Formula	Space group	Method	Volume [Å³ per atom]
Y2Pt4In3Sn	P-4m2	r2SCAN	21.4
Ca2AuAs	No. 225	r2SCAN	23.6
Ti4SnS8	R-3m	r2SCAN	21.3
Pr2Pt3Si5	No. 72	r2SCAN	17.8
Sr3N2	No. 12	r2SCAN	21.3
CsScCrCl6	No. 5	r2SCAN+U+rVV10	31.3
TbTmS2Br2	No. 25	r2SCAN+rVV10	28.6
Nb2Fe3Zn	R-3m	r2SCAN	13.8
Rb3K2NaBr6	No. 12	r2SCAN+rVV10	35.8
Tl8Po3	No. 12	r2SCAN+rVV10	32.3
Na3USn2S6	C2/m	r2SCAN	23.6
ScNi4P2	No. 136	r2SCAN	12.0
Ba2Mn(AsO4)2	P21/c	r2SCAN+U	16.2
Zr4PdAl	No. 97	r2SCAN	20.5
CaMg3Si4O12	No. 5	r2SCAN	10.8
Mg2AgN	Cmcm	r2SCAN	14.9